First-principles data

Compound & Space group & Theory & Result \\
\hline
NaHf$_{3}$Pd$_{5}$ & I4mm & r2SCAN+rVV10 & formation energy from the elements -0.61 eV/atom \\
NaBaSb & P4/nmm & the study of doping limits (r2SCAN, against HSE06's band edges) & E$_{F}$ − E$_{V}$ at the p-type doping limit -0.67 eV; E$_{CBM}$ − E$_{pin}$ for n-type doping -0.72 eV \\
Pt3In8 & Pm-3m & r2SCAN+rVV10 & volume 22.8 Å³/atom \\
SrS$_{2}$ & I4/mcm & r2SCAN+rVV10 & volume 23.6 Å³/atom \\